First-principles data

ZrTa2C3 (space group P-3m1) was studied in DFT-r2SCAN, where its cell volume per atom equals 11.7 Å^3/atom.
Within WC, the (110) surface of antifluorite Li2S (space group Fm-3m) (8.1 Å film) (remark: doubtful: it includes the strain energy of another functional's geometry) is found to have a γ_surf of 0.62 J/m².
An ultrathin sheet of InTe was studied in DFT-PBEsol, where its electron affinity (EA) equals 3.93 eV.
Al4Co3Ru (space group #229) was studied in DFT-PBE, where its electronic density of states near the Fermi level (within about 0.4 eV) equals 0.378 states/eV per atom, its shear modulus (VRH average) equals 123.1 GPa, its Young's modulus (Voigt–Reuss–Hill average) equals 302.4 GPa, its formation energy referenced to the Pm-3m phases of AlRu and AlCo equals -14.9 meV atom⁻¹, its isotropic Poisson ratio (VRH) equals 0.229 and its longitudinal wave speed cL in a polycrystal equals 7.287 km/s.